compound	system	functional	remark	binding energy Eb of the carbon 1s level with respect to the vacuum level of the surface without adsorbates (calibrated to one measured line) [eV]
α-cristobalite SiO2(101) surface with 4.9 single silanol groups per nm²	C atom (in C8H21HfN2; bonded to 2 H, N and C; C-N 1.45 Å, C-C 1.53 Å) of the adsorbed product of the step O-Hf(NEt2)3* → O-HfH(NEt2)2* + EtN=CHMe (earlier: Hf(NEt2)4 binds at O-H and loses NEt2 as HNEt2), coverage 0.61 per nm²	HSE06 ΔSCF on r²SCAN+rVV10 geometries	its lab check passed, but had no case like this; the product may have lower forms	291.24